First-principles data

DFT-r2SCAN gives Ge-site Si at a perfect (undissociated) screw dislocation in cubic Ge (germanium) (Fd-3m) (Burgers vector 1/2⟨110⟩, line along ⟨110⟩, core structure: glide set, reconstructed with a double period, one defect per 16.1 Å of line) a d_min(Si–X) in bulk, X = any neighboring atom, charge state 0 of 2.42 Å, a q_Löwdin(Si), bulk, defect charge 0 of 0.13 e and a bulk defect relaxation volume (q = 0) of -3.3 Å³.

DFT-r2SCAN predicts that Si replacing C at the Si-core 90-degree Shockley partial dislocation in the basal plane of hexagonal SiC (carborundum) (P63mc) (4H polytype, Burgers vector 1/3⟨1-100⟩, line along ⟨11-20⟩, glide plane (0001), core structure: glide set, with the double-period reconstruction, one defect per 12.3 Å of line) has a dNN(Si) at the dislocation core, q = 0 of 2.19 Å, a Löwdin charge on Si at the dislocation core in charge state 0 of -0.25 e, a distance r from the core center, most stable site, charge state 0 of 3.0 Å and an excess Voronoi cell volume in the defect-free core at its preferred segregation site (charge state 0) of 13.0 %.